Computed values

formula	space group	case	method	on-site Coulomb repulsion U in the frontier d bands from constrained RPA [eV]	J$_{H}$ (cRPA, frontier d bands) [eV]	cRPA U/W ratio of the frontier d bands	ratio (cost of electron transfer between two ions)/(orbital broadening by hopping)
Li$_{2}$RuNbO$_{6}$	#7	bands: pbesol	constrained RPA (on PBEsol's bands without spin)	1.8	0.20	0.81	1.09